Computed values

HfP2S8 (P-4n2, No. 118) by r²SCAN+rVV10 -> average phonon frequency of the Hf atoms 127 1/cm, average phonon frequency of the P atoms 403 1/cm, average phonon frequency of the S atoms 253 1/cm
K2TiF5 (Pnma) by r²SCAN+U -> average phonon frequency of the K atoms 122 1/cm, average phonon frequency of the Ti atoms 319 1/cm, average phonon frequency of the F atoms 257 1/cm
La2PtO4 (Cmce, No. 64) by r²SCAN -> average phonon frequency of the La atoms 144 1/cm, average phonon frequency of the Pt atoms 130 1/cm, average phonon frequency of the O atoms 380 1/cm
Ba2YAg5S6 (C2/m, No. 12) by r²SCAN -> average phonon frequency of the Ag atoms 79 1/cm, average phonon frequency of the Ba atoms 86 1/cm, average phonon frequency of the Y atoms 131 1/cm, average phonon frequency of the S atoms 214 1/cm